DFT results

| Formula | Space group | Case | Method | Remark | Result |
|---|---|---|---|---|---|
| gaseous Mo(EtCp)2H2 | - | name: bis(ethylcyclopentadienyl)dihydridomolybdenum | ωB97M-V//ωB97X-D3(BJ) | - | Mo 4d contribution to the orbital from which the electron is removed in vertical ionisation 80 %; C 2p contribution to the orbital from which the electron is removed in vertical ionisation 18 %; RMS radius of the vertically ionized orbital 1.6 Å |
| monoclinic HfO₂ | - | O vacancy, fourfold O site, neutral, 1e20 defects/cm³, 300 K, relaxation-time approximation | HSE06 (partly with r2SCAN force constants) + T-matrix and Boltzmann transport | the same calculation in r2SCAN missed its lab check; the host's anharmonic force constants fit less well than usual; a lower structure may have been missed; this charge state may not be the stable one | cut-off frequency below which phonon modes account for 50% of the lattice heat conduction 2.3 THz; phonon mean free path ℓ at which the normalised accumulated κ is 50% 40 nm |
| reduced-density amorphous InGaZnO₄ (ρ = 5.53 g cm⁻³) | - | O atom (bonded to 3 In and 1 Ga; 2.73 Å from the defect) at interstitial H (charge +1; as a hydroxyl; nearest metals In at 2.6 Å, In at 2.6 Å, Zn at 2.8 Å, Ga at 3.0 Å and Ga at 3.0 Å) | r2SCAN | such values missed their lab check; a learned potential made the glass | NQCC C_Q for ¹⁷O -2.43 MHz; quadrupole asymmetry parameter η 0.18 |
| α-cristobalite SiO2(101) with 4.9 single silanols per nm² | - | reaction O-H* + SiMe3Cl → O-SiMe3* + HCl (first ligand exchange), 1.63 nm² cell | transition-state theory on ωB97M-V//r2SCAN+rVV10 with a CCSD(T) cluster correction | r2SCAN+rVV10 missed its lab check on barriers | base-10 logarithm of the per-site rate (s⁻¹, per free site) of barrier crossing from the gas at 1 Torr and 100 °C -8.2; base-10 logarithm of the per-site rate (s⁻¹, per free site) of barrier crossing from the gas at 1 Torr and 200 °C -6.5; base-10 logarithm of the per-site rate (s⁻¹, per free site) of barrier crossing from the gas at 1 Torr and 300 °C -5.3; base-10 logarithm of the per-site rate (s⁻¹, per free site) of barrier crossing from the gas at 1 Torr and 400 °C -4.4; log10 k (s⁻¹) for barrier crossing from the adsorbed state, 100 °C -3.6; log10 k (s⁻¹) for barrier crossing from the adsorbed state, 200 °C -0.4 |
| gaseous Zr(OMe) | - | name: methoxozirconium | ωB97M-V//ωB97X-D3(BJ) | - | lowest-energy spin multiplicity 2 |
| reaction Al(hfac)(CH3)* → Al(hfac)* + CH3* on Ru(0001) | - | hfac: hexafluoroacetylacetonate | RPBE//rev-vdW-DF2 | - | activation energy from the adsorbed reactant 1.15 eV |
| Si | - | potassium interstitial, with the pure elements as reservoirs | HSE06 | a lower state may be missing; not checked against measurements | formation energy with the Fermi level at midgap 4.41 eV; favoured charge state with the Fermi energy at the middle of the band gap 1 e; formation energy E_f of the defect with charge +1 for a Fermi level at the top of the valence band 3.84 eV |
| 5-layer stack of WS2 in AbA CaC AbA BcB CaC stacking | - | sites lettered from the bottom, anions in capitals | rev-vdW-DF2 with spin-orbit coupling | not checked against measurements | conduction-band minimum (CBM) located 0.53 of the way from Γ to K, measured from the upper-surface vacuum level -4.524 eV; layer 1 contribution to the CBM (layers counted from the bottom) 15 %; layer 2 contribution to the CBM (layers counted from the bottom) 45 %; layer 3 contribution to the CBM (layers counted from the bottom) 29 %; layer 4 contribution to the CBM (layers counted from the bottom) 10 %; layer 5 contribution to the CBM (layers counted from the bottom) 2 % |
| decomposition of adsorbed SiClCH₃ to adsorbed SiCH₃ and adsorbed Cl on silicon-terminated TiSi(210) (indexed with b < c < a) | - | - | harmonic transition-state theory on optB88-vdW//rev-vdW-DF2 | the same calculation in rev-vdW-DF2 missed its lab check on barriers | decadic logarithm of the forward rate coefficient in s⁻¹ at 200 °C 10.4; decadic logarithm of the forward rate coefficient in s⁻¹ at 300 °C 10.8; decadic logarithm of the forward rate coefficient in s⁻¹ at 400 °C 11.1; log₁₀(k_−1/s⁻¹), reverse step, per site with θ = 1 for each reacting adsorbate, T = 300 °C 12.1 |
| cleavage of the P–F bond of [PH(O)₂-F]⁻ by OH⁻ in water | - | 3 further explicit waters, etchant at 1 mol/L, direct path with no adduct | ωB97M-V/C-PCM//B3LYP-D4 | this method missed its lab check; continuum solvation is poor at so high a charge | relative Gibbs energy of the pre-reactive complex (25 °C, separated reactants as zero) 28.3 kJ/mol; free energy of activation (ΔG‡) measured from the separate reactants for replacing the P-F bond with P-O at 25 °C 87.4 kJ/mol; ΔGPC relative to isolated reactants (T = 25 °C) -41.5 kJ/mol |
| outward diffusion of C at the Rh(111) surface | - | 1.8 C atoms/nm², from its most stable site up to 2.15 Å deep to that on the surface | rev-vdW-DF2 | - | overall energy barrier without zero-point correction 0.86 eV; zero-point energy correction to the barrier -0.01 eV; pre-exponential factor at 300 °C 6.9e+12 s⁻¹ |
| the reaction Sc(Me-amd)Cp2(g) + 4 Al(CH3)3(g) → Al3Sc(s) + AlCp(g) + CpH(g) + CH3NCCH2(g) + 6 C2H4(g) + HCN(g) + 7 H2(g) | - | Me-amd: N,N'-dimethylacetamidinate | optB88-vdW//rev-vdW-DF2 | this method missed its lab check, putting depositions too far uphill | electronic energy of reaction 13.18 eV; free energy of reaction, ΔGr, at 200 °C and a partial pressure of 1 bar for each gas 5.19 eV; free energy of reaction, ΔGr, at 300 °C and a partial pressure of 1 bar for each gas 3.82 eV; free energy of reaction, ΔGr, at 400 °C and a partial pressure of 1 bar for each gas 2.46 eV |
| removal of CO from gaseous Fe(CO)₄ to leave Fe(CO)₃ | - | - | PBE0-D3(BJ)//ωB97X-D3(BJ) | not checked against measurements; a ground state's spin is unsure | BDE at 0 K 1.44 eV |
| gas-phase dissociative ionization e⁻ + Zr(CH2Ph)Cl3 → ZrCl3⁺ + CH2Ph + 2 e⁻ | - | - | ωB97M-V//ωB97X-D3(BJ) | not checked against measurements | thermochemical threshold at 0 K 10.59 eV |
| rutile TiO₂–SnO₂ with (100) superlattice ordering | - | 2 and 1 cation planes in turn, stress-free | r2SCAN+rVV10 | not checked against measurements; the rutile cell can't hold a distortion that may lower it | relative energy vs. 0.667 rutile TiO₂ + 0.333 rutile SnO₂ 54.1 meV per formula unit |
| GaN | - | complex formed by the hydrogen interstitial and the fluorine interstitial, charge +1, spin 1/2, about C1 symmetry, nucleus: F with 2 Ga at 1.88 to 1.91 Å and 1 N at 2.07 Å, part of the defect, 2.07 Å from the atom with the most spin | r2SCAN on HSE06 geometries | a lower, rearranged state exists; in a test radical the isotropic part was over 25% off the all-electron value | isotropic ¹⁹F hyperfine coupling constant 530 MHz; anisotropic ¹⁹F hyperfine constant b (A∥ = a + 2b) 182 MHz |
| amorphous In-Ga-Zn oxide (In:Ga:Zn = 1:1:4) | - | O atom (bonded to 3 In and 1 Zn; 3.79 Å from the defect) at interstitial H (charge +1; as a hydroxyl; nearest metals Zn at 2.3 Å, Zn at 2.5 Å, Zn at 2.5 Å, In at 2.6 Å and Ga at 2.7 Å) | HSE06 on r2SCAN geometries | such values missed their lab check; a learned potential made the glass | NQCC C_Q for ¹⁷O -2.65 MHz |
| polar orthorhombic (Pca21) Hf0.5Zr0.5O2 with Ga on 6.25% of the cation sites and compensating vacancies on 1.56% of the O sites | - | (001) film at +1% biaxial strain, one quasi-random Hf15Zr15Ga2O63 cell, uniform polarization reversal with oxygen crossing the cation planes, through Pbcm | r2SCAN | not checked against measurements | ferroelectric switching barrier 169.5 meV per formula unit; energy of the switched state referenced to the as-built state, dopants staying on the same sites 6.4 meV per formula unit; Ps = ΔP/2 along the c axis 74.3 μC cm⁻² |
| short-circuited Au(111)/Hf₀.₅Zr₀.₅O₂(111)/Au(111) capacitor with the film in the ferroelectric Pca2_1 phase | - | 6 cation planes thick, ordered alloy, fcc Au strained to fit the film, abrupt single-domain model, polarization counted from cubic fluorite | TASK on r2SCAN+rVV10 geometries | the same calculation in HSE06 missed its lab check; the electrode is strained by up to 7.2%; an electrode reconstructed | EC − EF at the interface that the polarisation points away from 3.00 eV; electron injection barrier at the electrode to which the polarization points 2.56 eV; hole injection barrier at the electrode from which the polarization points away 2.33 eV; hole Schottky barrier height with polarization pointing toward the interface 2.77 eV |
| vapor-phase elimination of atomic Cl from Nb(SiH₃)Cl₄ to give Nb(SiH₃)Cl₃ | - | - | ωB97M-V//ωB97X-D3(BJ) | not checked against measurements | BDE at 0 K 3.25 eV |
| single Ne atom on a pristine freestanding hexagonal SiO₂ bilayer | - | - | rev-vdW-DF2 on r2SCAN+rVV10 geometries | r2SCAN+rVV10 missed its lab check on the few such cases measured | adsorption energy E_ads in the physisorbed state (negative when bound) -0.042 eV; relative energy ΔE at the minimum within the pore (free-gas reference) -0.070 eV |
| gas-phase dissociative electron attachment e⁻ + i-C3F7I → CF3CFI⁻ + CF3 | - | parent molecule: heptafluoro-2-iodopropane | r2SCAN-D4//ωB97X-D3(BJ) | not checked against measurements | thermochemical threshold at 0 K 1.29 eV |
| alpha-quartz GeO₂ | - | missing oxygen atom, charge +1, spin 1/2, about C1 symmetry, nucleus: Ge with 4 O at 1.74 to 1.75 Å, 3.18 Å from the atom with the most spin | HSE06 | this charge is never the stable one; the isotropic part lacks core polarization | isotropic hyperfine coupling A_iso of the ⁷³Ge nucleus -24.6 MHz; ⁷³Ge anisotropic hf coupling A_aniso (A∥ = A_iso + 2A_aniso) -1.13 MHz |
| F adatom on the mixed Ni/Si-terminated NiSi(111) surface | - | axes b < a < c, the most weakly bound atom of an adsorbed layer of 5.2 F atoms/nm² (4 per cell), with the others left on the surface, most stable site | rev-vdW-DF2 | - | F height above the topmost atoms of the clean surface 1.43 Å; nearest-neighbor F–Si distance 1.64 Å; r(F···F) to the closest other F in the layer 3.31 Å; Bader net atomic charge Q(F) -0.84 e |
| gas-phase reaction SiMe3(O2CH) → SiHMe3 + CO2 | - | - | PBE0-D3(BJ) | not checked against measurements | one-step activation enthalpy at 298 K 218.9 kJ/mol; Δ‡S (one step, 298 K, 1 bar) -6 J/(mol K) |
| dissociation of adsorbed Al(CH₃)ClF into adsorbed AlClF and CH₃ on the Al-terminated Al₃Ta(110) surface | - | - | harmonic transition-state theory on RPBE//rev-vdW-DF2 | - | decadic logarithm of the forward rate coefficient in s⁻¹ at 200 °C 2.4; decadic logarithm of the forward rate coefficient in s⁻¹ at 300 °C 4.1; decadic logarithm of the forward rate coefficient in s⁻¹ at 400 °C 5.3; log₁₀(k_−1/s⁻¹), reverse step, per site with θ = 1 for each reacting adsorbate, T = 300 °C 8.8; log₁₀ of the surface reaction probability per collision from the gas phase at 300 °C -2.6 |
| zinc-blende BP | F4̄3m, cubic | sodium interstitial, charge +1, no free-carrier scattering, 1e20 defects/cm³ | PBEsol (partly with r2SCAN force constants) + T-matrix and Boltzmann transport | the same calculation in r2SCAN missed its lab check on dopants that give free carriers | suppression of the phonon thermal conductivity at room temperature 51 %; defect-induced thermal resistivity at room temperature 2.1 m K/kW |
| ferroelectric LiTaO₃ | - | silicon incorporated on the lithium sublattice | HSE06 | this charge state isn't settled | nearest-neighbour Si–O distance, charge state +3 1.79 Å; Si off-site displacement, q = +3 0.29 Å; nearest-neighbour Si–O distance, charge state +2 1.78 Å; Si off-site displacement, q = +2 0.30 Å |
| NbAl₃ | I4/mmm, tetragonal | hydrogen interstitial, most stable site, H next to 1 Nb and 4 Al, H taken from H2 gas | r2SCAN | not checked against measurements | solution energy without ZPE correction 0.49 eV; heat of solution with zero-point correction 0.53 eV |
| a single Hf adatom on Ni(111) | - | - | r2SCAN+rVV10 | this method missed its lab check on barriers | lowest hopping diffusion barrier 0.120 eV |
| the gas-phase reaction GaCl2(OMe) → GaCl2 + OMe | - | - | r2SCAN-D4//PBE0-D3(BJ) | not checked against measurements | bond dissociation energy at 298 K (as an enthalpy) 330.3 kJ/mol |
| gaseous OsI2 | - | name: osmium diiodide | r2SCAN-D4//ωB97X-D3(BJ) | not checked against measurements | ionisation energy (vertical) 8.29 eV; IE_ad 8.26 eV; electron affinity E(optimized neutral) − E(optimized anion) 2.84 eV |